Calculated properties

| Formula | Symmetry | System | Method | Remark | Result |
|---|---|---|---|---|---|
| NiWMo2 | Cmm2, orthorhombic | uniaxial [100] strain of +1.6% | GGA-PBE | - | volume 14.8 Å^3/atom |
| ordered RuGe0.25Si0.75 | R3, rhombohedral | - | GGA-PBEsol | - | volume 13.2 Å^3/atom |
| germanium selenide | - | freestanding sheet, uniaxial strain of +6% parallel to the shortest primitive vector | GGA-PBEsol | - | a-axis lattice constant 4.180 Å; b 3.926 Å; mean nearest-neighbour distance 2.482 Å; geometric thickness (center to center of the outermost atoms) 2.631 Å; minimum first-shell coordination distance d_min of Se 2.482 Å; largest Se–ligand distance in the first coordination shell 2.744 Å |
| HfZrWC | P-6m2 | - | vdW-DF2 | - | mean density of states in a window of roughly ±0.2 eV centred on E_F 0.900 states/eV per atom |
| W2SeO9 | Cmmm, orthorhombic | - | GGA-PBE | doubtful | mean density of states in a window of roughly ±0.4 eV centred on E_F 0.205 states/eV per atom |
| thallium lead iodide | Pm-3m, cubic | lattice fixed to that of CsPbI3 | GGA-PBE | - | mean nearest-neighbour distance 3.469 Å; ⟨d⟩ from the Tl site to its 12 NNs 4.531 Å |
| rhodium ditelluride | Pnnm, orthorhombic | uniaxial [010] strain of +0.5% | GGA-PBE | doubtful: the average over energy may be far from the value at the Fermi level itself, and can even change the other way | mean density of states in a window of roughly ±0.2 eV centred on E_F 0.773 states/eV per atom |
| cubic perovskite cesium calcium bromide | - | - | PBEsol0 | - | theoretical energy band gap 6.13 eV |